First-principles data

## Ta5NbIr4Pt2Al4Sb2 in C2, #5
r2SCAN meta-GGA results
formation energy: -0.69 eV per atom

## CsNi20Sn4Te8 in Cmmm
r2SCAN+rVV10 results
density: 6.84 g/cm³
energy above competing phases: 21 meV/atom
cohesive energy: 4.26 eV/atom
states at Fermi level: 0.51 per eV per atom

## NbPtAl intermetallic in P6_3/mmc, #194
r2SCAN meta-GGA results
net magnetic moment: 0.00 μB per atom

## cesium magnesium zinc arsenide Cs10Mg7Zn3As10 in Pmm2, #25
r2SCAN+rVV10 results
formation energy: -0.65 eV per atom

## Zn3TeSe2 in P3m1, #156
r2SCAN meta-GGA results
shear modulus: 28 GPa
Young's modulus: 73 GPa

## Cs2Sc2Ti3O10 in C2/c
r2SCAN+U+rVV10 results
formation energy: -3.23 eV per atom

## Sc2TeO6 in P321, #150, neutral missing oxygen atom (V_O)
r2SCAN meta-GGA results
change of the net moment by a vacancy: 0.00 μB

## zinc-blende BeTe(110) surface, slab: large
r2SCAN+rVV10 results
adsorption energy of H2O by the try's functional: -1.35 eV

## Sc10Zr5Ru10Ag9Si in I4, #79
DFT (PBEsol) results
density: 8.14 g/cm³
energy above competing phases: 53 meV/atom
states at Fermi level: 0.36 per eV per atom

## aluminum molybdenum oxide Al3MoO6 in R-3, #148, (0001) facet
r2SCAN+U results
surface energy: 1.51 J/m²

## Zr2Fe3Ni in P63/mmc, (11-20) surface
r2SCAN meta-GGA results
work function: 4.06 eV

## Mo2Tc2C3 in P-6m2
r2SCAN meta-GGA results
density: 9.35 g/cm³
energy above competing phases: 13 meV/atom
cohesive energy: 6.77 eV/atom
states at Fermi level: 0.25 per eV per atom

## InTeS in P2_1/c, #14
r2SCAN+rVV10 results
bulk modulus: 37 GPa

## hafnium niobium oxide HfNb3O6 in R-3, #148, (10-11) facet
r2SCAN meta-GGA results
ionization potential: 4.40 eV

## scandium mercury nitride Sc3Hg2N2 in R-3m, #166
r2SCAN+rVV10 results
formation energy: -1.44 eV per atom

## In4Se3S3 in I-4m2
HSE06 hybrid DFT results
calculated band gap: 1.61 eV

## MgHf4C3N2 in R-3m, #166
r2SCAN meta-GGA results
shear modulus: 167 GPa
Young's modulus: 400 GPa

## indium selenide In4Se3 in R-3m, #166
r2SCAN+rVV10 results
density: 6.41 g/cm³
energy above competing phases: 69 meV/atom
cohesive energy: 3.16 eV/atom
states at Fermi level: 0.45 per eV per atom

## scandium technetium silicide Sc2TcSi2 in P4/mbm, #127
r2SCAN meta-GGA results
volume: 16.6 Å³ per atom

## MoTe2O7 in P2_1/c, #14
r2SCAN meta-GGA results
shear modulus: 20 GPa
Young's modulus: 49 GPa

## strontium bismuth scandium oxide Sr2BiScO6 in P2_1/c, #14
HSE06 hybrid DFT results
calculated least direct gap: 3.97 eV
density: 6.37 g/cm³
energy above competing phases: -50 meV/atom

## potassium lead mercury sulfide K2PbHgS4 in I-42m, #121, compare: mixture
DFT-LDA results
volume in LDA: 23.90 Å³ per atom
formation energy in LDA: -0.637 eV per atom

## BaSrNiWO6(111) surface in F-43m, #216
r2SCAN meta-GGA results
surface energy: 1.11 J/m²

## nickel scandium oxide NiSc3O6 in P-1, #2, neutral missing oxygen atom (V_O), O-rich
r2SCAN meta-GGA results
formation energy: 2.62 eV

## CuAsTe in Pnma, #62
r2SCAN meta-GGA results
bulk modulus: 60 GPa

## Ag23InBAs7S32 in P1, #1
r2SCANh results
calculated band gap: 1.25 eV

## hafnium beryllium carbide Hf5Be2C4 in P6_3/mmc, #194
r2SCAN meta-GGA results
shear modulus: 160 GPa
Young's modulus: 381 GPa

## SiC in P4_2/mnm, #136
r2SCAN, without spin-orbit coupling, over all directions results
mean electron effective mass: 0.37 electron masses
observed: SiC (phase not stated): electron mass = 0.6 m_e

## PbCd2Zn4In8Se20 in P1, #1
r2SCAN+rVV10 results
bulk modulus: 37 GPa

## iron cobalt antimonide FeCo3Sb4 in C2/m, #12
r2SCAN meta-GGA results
density: 8.61 g/cm³
energy above competing phases: 145 meV/atom
cohesive energy: 3.63 eV/atom
states at Fermi level: 0.52 per eV per atom

## lanthanum bismuth oxide La4Bi2O9 in P1, #1
G0W0@r2SCAN (with r2SCAN's spin-orbit coupling added) results
calculated least direct gap by G0W0 with spin-orbit coupling: 4.20 eV
calculated excess of the least direct gap over the band gap by G0W0 with spin-orbit coupling: 0.18 eV

## pyrite-type CdS2
DFT-LDA results
formation energy: -0.39 eV per atom